{"formula": "bare Ru(0001) vs. methylated a-SiO₂ as a SiOCH model (2.8 nm⁻² Si-CH₃, 1.4 nm⁻² OH)", "case": "initial uptake of bis(ethylcyclopentadienyl)ruthenium after the inhibitor N,N-dimethylaniline (100 Pa; a layer with a one-molecule gap in each cell wherever it stays), gas-phase precursor at a pressure of 10 Pa", "xc": "transition-state theory on optB88-vdW//r²SCAN+rVV10 (no better than guessing on published processes)", "remark": "r2SCAN+rVV10 missed its lab check on sticking probabilities; first steps on ideal surfaces, not a film's selectivity; one patch of a glass that a learned potential made; the limits are for a further step that takes 1 s or no time; the slab may have a lower form; this approach missed its lab check on selectivity; uptake on Ru(0001) is rough; uptake on SiOCH may be too high", "lower limit of log10 of the uptake rate on Ru(0001) over that on SiOCH (150 °C)": 14.4, "upper limit of log10 of the uptake rate on Ru(0001) over that on SiOCH (150 °C)": 18.1}